Formula	Symmetry	Functional	Remark	Formation energy [eV/atom]	experiment
GaGeZr6	P-6m2	LDA	doubtful: it includes the strain energy of another functional's geometry	-0.37	-
KNa2RbTe4Zr	P2	SG4	-	-0.84	-
Pt3Ti5	P4/mmm	HSE06	doubtful: it includes the strain energy of another functional's geometry	-0.79	-
MnSi	Pm-3m	RPA@r2SCAN	-	-0.23	MnSi (P213): formation enthalpy -14.48 kcal/mol (298 K)